DFT results

Within GGA-PBEsol, the coherent Ir(111)/Ru(0001) interface doped with W (Γ = 1/0.77 atoms/nm², 1:1 interface supercell, twisted by 0°, Ru lattice strained 0.5% and 0.5%) (remark: the same calculation in r2SCAN missed its lab check; an idealized interface, with no sites tried inside the Ru; the conductor would break within itself first) is found to have a Rice-Wang strengthening energy per solute atom (positive = strengthening, negative = embrittling), solute remaining on the Ir surface of -0.47 eV.